{"formula": "an interstitial N2 molecule in amorphous In-Ga-Zn oxide (In:Ga:Zn = 1:4:1)", "case": "mean over sites beside voids", "xc": "HSE06 (relaxed in HSE06) + transition-state theory with r²SCAN prefactors", "remark": "a learned potential made the glass; not checked against measurements; a lower hop is often missed; one hop doesn't show how mobile it is", "log10 rate of the lowest-barrier N2 diffusion hop, in s⁻¹, charge state 0, T = 100 °C": -13.3, "log10 rate of the lowest-barrier N2 diffusion hop, in s⁻¹, charge state 0, T = 250 °C": -5.9, "log10 rate of the lowest-barrier N2 diffusion hop, in s⁻¹, charge state 0, T = 400 °C": -1.8}
{"formula": "interstitial H in amorphous In-Sn-O with an In/Sn atomic ratio of 5/1", "case": "average over sites", "xc": "HSE06 (relaxed in HSE06) + transition-state theory with r²SCAN prefactors", "remark": "a learned potential made the glass; not checked against measurements; in r2SCAN it would probably ionise first at most sites; a larger cell would probably lower r2SCAN's barrier at some sites", "common logarithm of the jump frequency in s⁻¹ for the lowest-barrier H migration step among metal cations, charge state -1, at 100 °C": 2.4, "common logarithm of the jump frequency in s⁻¹ for the lowest-barrier H migration step among metal cations, charge state -1, at 250 °C": 5.6, "common logarithm of the jump frequency in s⁻¹ for the lowest-barrier H migration step among metal cations, charge state -1, at 400 °C": 7.4}
{"formula": "an O vacancy holding one H in amorphous Ga-Sn oxide (Ga:Sn = 1:1)", "case": "mean over sites", "xc": "HSE06 (relaxed in HSE06) + transition-state theory with r²SCAN prefactors", "remark": "a learned potential made the glass; not checked against measurements", "log10 k_hop(100 °C) in s⁻¹, minimum-E_a transfer of H from a metal cation to a lattice oxygen giving OH, charge state +1": -0.9, "log10 k_hop(250 °C) in s⁻¹, minimum-E_a transfer of H from a metal cation to a lattice oxygen giving OH, charge state +1": 2.9, "log10 k_hop(400 °C) in s⁻¹, minimum-E_a transfer of H from a metal cation to a lattice oxygen giving OH, charge state +1": 5.2}
{"formula": "oxygen interstitial (O_i) in low-density amorphous InGaZnO4, density 4.75 g/cc", "case": "average over sites", "xc": "HSE06 + transition-state theory with r²SCAN prefactors", "remark": "a learned potential made the glass; not checked against measurements; it may sooner change its charge at most sites; a lower hop is often missed", "log10 of the O-O bond-switching rate per second to another O pair over the lowest barrier, charge 0, T = 100 °C": -7.7, "log10 of the O-O bond-switching rate per second to another O pair over the lowest barrier, charge 0, T = 250 °C": -1.7, "log10 of the O-O bond-switching rate per second to another O pair over the lowest barrier, charge 0, T = 400 °C": 1.6}
{"formula": "chlorine interstitial defect in amorphous In-Ga-Zn oxide of metal composition In:Ga:Zn = 2:1:2", "case": "average over sites", "xc": "HSE06 (relaxed in HSE06) + transition-state theory with r²SCAN prefactors", "remark": "a learned potential made the glass; not checked against measurements; a lower hop is often missed; one hop doesn't show how mobile it is", "log10 ν for the lowest-barrier Cl move to another site, ν in s⁻¹, q = -1, at 100 °C": -5.1, "log10 ν for the lowest-barrier Cl move to another site, ν in s⁻¹, q = -1, at 250 °C": 0.1, "log10 ν for the lowest-barrier Cl move to another site, ν in s⁻¹, q = -1, at 400 °C": 3.0}
{"formula": "hydrogen interstitial defect in amorphous In-Hf-Zn oxide of metal composition In:Hf:Zn = 3:1:2", "case": "average over sites", "xc": "r²SCAN + transition-state theory", "remark": "a learned potential made the glass; not checked against measurements", "log10 of the intersite proton jump rate in Hz at 100 °C, lowest-barrier hop between O sites, charge state +1": 5.4, "log10 of the intersite proton jump rate in Hz at 250 °C, lowest-barrier hop between O sites, charge state +1": 7.6}
{"formula": "an O vacancy in amorphous In-Ga-Zn oxide (In:Ga:Zn = 2:1:1)", "case": "mean over sites", "xc": "r²SCAN + transition-state theory", "remark": "a learned potential made the glass; not checked against measurements; leaves out hops that are too fast for the theory, which lowers the mean", "order of magnitude (log10) of the per-second rate of the vacancy's lowest-barrier move at 250 °C, charge state +2": 7.1, "order of magnitude (log10) of the per-second rate of the vacancy's lowest-barrier move at 400 °C, charge state +2": 8.4}
{"formula": "fluorine-on-oxygen substitutional defect in amorphous indium-gallium-zinc oxide (In:Ga:Zn molar ratio of 1:3:6)", "case": "average over sites", "xc": "HISS + transition-state theory with r²SCAN prefactors", "remark": "a learned potential made the glass; not checked against measurements; a lower hop is often missed; one hop doesn't show how mobile it is", "log10 ν for the lowest-barrier F move to another site, ν in s⁻¹, q = +1, at 100 °C": -6.5, "log10 ν for the lowest-barrier F move to another site, ν in s⁻¹, q = +1, at 250 °C": -0.9, "log10 ν for the lowest-barrier F move to another site, ν in s⁻¹, q = +1, at 400 °C": 2.2}
{"formula": "fluorine interstitial defect in amorphous In-Ga-Zn oxide of metal composition In:Ga:Zn = 3:1:2", "case": "average over sites", "xc": "HSE06 + transition-state theory with r²SCAN prefactors", "remark": "a learned potential made the glass; not checked against measurements; a lower hop is often missed; one hop doesn't show how mobile it is", "log10 ν for the lowest-barrier F move to another site, ν in s⁻¹, q = -1, at 100 °C": -0.9, "log10 ν for the lowest-barrier F move to another site, ν in s⁻¹, q = -1, at 250 °C": 3.1, "log10 ν for the lowest-barrier F move to another site, ν in s⁻¹, q = -1, at 400 °C": 5.3}
{"formula": "oxygen interstitial defect in amorphous In-Ga-Zn oxide of metal composition In:Ga:Zn = 5:1:3", "case": "average over sites", "xc": "HISS + transition-state theory with r²SCAN prefactors", "remark": "a learned potential made the glass; not checked against measurements; it may sooner change its charge at most sites; a lower hop is often missed", "log10 of the O-O bond-switching rate per second to another O pair over the lowest barrier, charge 0, T = 100 °C": -10.6, "log10 of the O-O bond-switching rate per second to another O pair over the lowest barrier, charge 0, T = 250 °C": -3.9, "log10 of the O-O bond-switching rate per second to another O pair over the lowest barrier, charge 0, T = 400 °C": -0.1}